First-principles data

SnSb2Te4 [I-4m2] (-2% uniaxial strain along [001]) was studied in PBEsol, where its lattice constant a equals 6.120 Å, its lattice constant c equals 11.95 Å, its density equals 6.474 g/cm³, its mean distance to the nearest neighbour equals 3.010 Å, its shortest distance from Te to its first shell of neighbours equals 2.969 Å and its longest distance from Te to its first shell of neighbours equals 3.061 Å. In experiments on unstrained SnSb2Te4 (trigonal, R-3m), the density is 6.493 g/cm³ (calculated from lattice parameters).
Within LDA, Co2Ni5Al7 [P2/m] (-1.2% biaxial strain in the (010) plane) is found to have a lattice constant a of 6.266 Å, a lattice constant b of 2.848 Å, a lattice constant c of 8.893 Å, a density of 6.347 g/cm³, a mean distance to the nearest neighbour of 2.433 Å and a shortest distance from Al to its first shell of neighbours of 2.425 Å.
heazlewoodite (Ni3S2) (-3% biaxial strain in the (0001) plane) was studied in PBE, where its lattice constant a equals 5.551 Å, its lattice constant c equals 7.313 Å, its density equals 6.131 g/cm³, its mean distance to the nearest neighbour equals 2.196 Å, its shortest distance from Ni to its first shell of neighbours equals 2.196 Å and its longest distance from Ni to its first shell of neighbours equals 2.542 Å. As measured, unstrained Ni3S2 (heazlewoodite, R32) has a = 5.74, c = 7.139 Å. As measured, unstrained Ni3S2 (rhombohedral, R32) has a density of 5.867 g/cm³ (300 K).
Within PBEsol, Ge3Si2C3 [Pm] is found to have a lattice constant a of 4.830 Å, a lattice constant b of 3.349 Å, a lattice constant c of 6.792 Å, a density of 4.687 g/cm³, a mean distance to the nearest neighbour of 1.855 Å and a β of the conventional cell of 90.22 °.
Within PBEsol, Mn3Co6Ga2Si [I4/mmm] is found to have a lattice constant a of 3.956 Å, a lattice constant c of 16.89 Å, a density of 8.616 g/cm³, a mean distance to the nearest neighbour of 2.412 Å, a shortest distance from Ga to its first shell of neighbours of 2.438 Å and a longest distance from Ga to its first shell of neighbours of 2.457 Å.
Within PBE+D3(BJ), TaNb2Se6 [C2/m] (+1.5% biaxial strain in the (001) plane) is found to have a lattice constant a of 18.16 Å, a lattice constant b of 3.481 Å, a lattice constant c of 6.068 Å, a density of 7.276 g/cm³, a mean distance to the nearest neighbour of 2.580 Å and a shortest distance from Nb to its first shell of neighbours of 2.565 Å.
In2Al3B3N8 [Pm] was studied in r²SCAN, where its lattice constant a equals 5.387 Å, its lattice constant b equals 2.981 Å, its lattice constant c equals 9.659 Å, its density equals 4.872 g/cm³, its mean distance to the nearest neighbour equals 1.729 Å and its β of the conventional cell equals 90.12 °.
Within PBEsol, HfTiN2 [C2] (-2.4% biaxial strain in the (001) plane) is found to have a lattice constant a of 5.228 Å, a lattice constant b of 9.055 Å, a lattice constant c of 5.433 Å, a density of 10.41 g/cm³, a mean distance to the nearest neighbour of 2.133 Å and a shortest distance from Hf to its first shell of neighbours of 2.159 Å.
Within PBEsol, HgZn3S2Te2 [P3m1] is found to have a lattice constant a of 4.133 Å, a lattice constant c of 27.14 Å, a density of 5.925 g/cm³ and a mean distance to the nearest neighbour of 2.454 Å.
W2CrMoO12 [Imm2] (at 8 GPa) was studied in PBEsol, where its lattice constant a equals 7.295 Å, its lattice constant b equals 7.315 Å, its lattice constant c equals 7.728 Å, its density equals 5.699 g/cm³, its mean distance to the nearest neighbour equals 1.764 Å and its shortest distance from Mo to its first shell of neighbours equals 1.740 Å.
HfTiIr2Si4 [Pm] (-2% biaxial strain in the (001) plane) was studied in PBEsol, where its lattice constant a equals 4.594 Å, its lattice constant b equals 3.788 Å, its lattice constant c equals 6.563 Å, its density equals 10.52 g/cm³, its mean distance to the nearest neighbour equals 2.391 Å and its shortest distance from Si to its first shell of neighbours equals 2.360 Å.
Within PBE+D3(BJ), Hg2NBr [R3m] is found to have a lattice constant a of 3.900 Å, a lattice constant c of 21.96 Å, a density of 8.526 g/cm³, a mean distance to the nearest neighbour of 2.347 Å, a shortest distance from Br to its first shell of neighbours of 2.854 Å and a longest distance from Br to its first shell of neighbours of 2.854 Å.
Within r²SCAN, Ru9Rh [P-6m2] (-1% biaxial strain in the (0001) plane) is found to have a lattice constant a of 2.680 Å, a lattice constant c of 21.51 Å, a density of 12.57 g/cm³, a mean distance to the nearest neighbour of 2.637 Å, a shortest distance from Ru to its first shell of neighbours of 2.619 Å and a longest distance from Ru to its first shell of neighbours of 2.686 Å.
ScLuAl2O6 [I-42m] was studied in r²SCAN, where its lattice constant a equals 5.132 Å, its lattice constant c equals 7.279 Å, its density equals 6.409 g/cm³ and its mean distance to the nearest neighbour equals 1.930 Å.
CaLaCo2O6 [Fm-3m] was studied in PBEsol, where its lattice constant a equals 7.485 Å, its density equals 6.223 g/cm³ and its mean distance to the nearest neighbour equals 2.026 Å.
Mo3VS8 [P-6m2] (-4.5% biaxial strain in the (0001) plane) was studied in PBE+D3(BJ), where its lattice constant a equals 3.005 Å, its lattice constant c equals 24.30 Å, its density equals 5.202 g/cm³, its mean distance to the nearest neighbour equals 2.355 Å, its shortest distance from V to its first shell of neighbours equals 2.306 Å and its longest distance from V to its first shell of neighbours equals 2.306 Å.